Simulation summary

## free-standing (010) slab of polar orthorhombic (Pca21) HfO2 with 6 cation layers, polar axis c, at -1.5% biaxial strain, bare
r2SCAN+rVV10 results
remark: not checked against measurements; the k-mesh can miss a band edge
electron affinity (from the bulk band edge, mean of both faces): 2.99 eV

## quartz (silicon(IV) oxide) [P3221], lithium-carbon pair (Li_i–C_Si), charge 0, C1 symmetry
RPBE at r2SCAN's lattice results
mean distance from C to 2 O neighbours (for the defect's C): 1.356 Å